a bilayer of α-In2Se3-type Al2Se3 (fourfold side down) midway between AbBcA BcCaB and AbBcA CaAbC stacking, sites lettered from the bottom, anions in capitals by rev-vdW-DF2 (remark: not checked against measurements; rough, as the gap is nearly or fully closed; sensitive to the choice of valence shells) => energy relative to AbBcA BcCaB stacking 18.17 meV per unit cell, interlayer spacing between the facing atomic planes 3.368 Å